Calculated properties

Q: What does r2SCAN with spin–orbit coupling give for tetragonal CoNiSb [P4/nmm, No. 129]?
A: The magnetocrystalline anisotropy constant is 1.54 MJ/m³ and the magnetocrystalline energy is 0.44 meV per magnetic atom.

Q: What does r2SCAN with spin–orbit coupling give for K3Na8Fe(NO3)2(SO4)6·6H2O [R-3]?
A: The magnetocrystalline anisotropy constant is 0.00 MJ/m³ and the magnetocrystalline energy is 0.0002 meV per magnetic atom.